DFT results

1. Ga2MnSi (Fm-3m), on the lattice of Ni2MnSi: DFT-PBEsol density of states within about 0.2 eV of the Fermi level 0.792 states/eV per atom, mean Fermi velocity 4.154 10⁵ m/s, spin polarisation near the Fermi level -9.18 %, elastic constant C11 70.50 GPa, elastic constant C12 367.2 GPa, elastic constant C44 73.23 GPa
2. Zr5C3Si2 (#12), at a pressure of 3 GPa: DFT-PBEsol density of states within about 0.2 eV of the Fermi level 0.278 states/eV per atom